Calculated properties

Q: What does DFT (PBEsol) give for Mo_4/WC(0001)-W (clean surface, W-terminated) (unreacted with the surface) (remark: the same calculation in r2SCAN+rVV10 missed its lab check)?
A: The energy of the heaped or upright form less the flat-lying form is 1.69 eV.

Task: estimate the RPBE result for a 6-atom aluminum nucleus on the clean ZrN(100) surface (unreacted with the surface) (remark: the same calculation in r2SCAN+rVV10 missed its lab check).
Answer: energy of the heaped or upright form less the flat-lying form 0.35 eV

Q: What does r²SCAN+rVV10 give for graphene with an adsorbed Au_6 cluster (unreacted with the surface) (remark: this method missed its lab check)?
A: The energy of the heaped or upright form less the flat-lying form is 0.22 eV.

Q: What does DFT (PBEsol) give for Ir_3/hydroxylated α-Al$_{2}$O$_{3}$(0001) with 15.3 μ-OH per nm² (unreacted with the surface) (remark: the same calculation in r2SCAN+rVV10 missed its lab check; the flat form isn't level)?
A: The energy of the heaped or upright form less the flat-lying form is -0.56 eV.

Q: What does rev-vdW-DF2 give for a 4-atom W cluster on bare β-Si$_{3}$N$_{4}$(0001) (unreacted with the surface) (remark: the same calculation in r2SCAN+rVV10 missed its lab check; the surface is metastable, as it has a lower form; the flat form isn't level)?
A: The energy of the heaped or upright form less the flat-lying form is -0.70 eV.

Q: What does r²SCAN+rVV10 give for 5-atom rhodium cluster on the (110) surface of molybdenum (unreacted with the surface) (remark: this method missed its lab check)?
A: The energy of the heaped or upright form less the flat-lying form is 2.73 eV.

Q: What does DFT (PBEsol) give for a 4-atom tin nucleus on the clean TiN(100) surface (unreacted with the surface) (remark: the same calculation in r2SCAN+rVV10 missed its lab check)?
A: The energy of the heaped or upright form less the flat-lying form is 1.04 eV.

Q: What does DFT (PBEsol) give for a 4-atom Ta cluster on bare MgO(100) (unreacted with the surface) (remark: the same calculation in r2SCAN+rVV10 missed its lab check)?
A: The energy of the heaped or upright form less the flat-lying form is 1.01 eV.